Calculated properties

HSE06 hybrid DFT run on Sn3Pd4LaBa2 (P-4m2, #115) finished: DOS within ~0.4 eV of EF = 0.481 states/eV per atom
HISS run on AlCu2Y3 (P4/mmm, #123), neutral missing yttrium atom (14-fold site), 24-atom cell finished: DOS within ~0.4 eV of EF = 0.470 states/eV per atom
DFT-LDA run on LaMg4Ca3 (P4/mmm, #123) finished: DOS within ~0.4 eV of EF = 0.884 states/eV per atom
r2SCAN+SOC run on BaZnAl3 (I4mm), neutral Zn vacancy, 45-atom cell finished: DOS within ~0.4 eV of EF = 0.347 states/eV per atom